DFT results

Within r2SCAN, an As dopant on an O site (As(O)) (4-fold site) in Sr2SnO4 [Cmce, no. 64] (1 in 16) is found to have a lattice constant a of 5.967 Å, a lattice constant b of 12.40 Å, a lattice constant c of 5.998 Å, a mean distance from the doped site to its 2 nearest neighbours of 2.641 Å and a change in volume per atom of 6.571 %.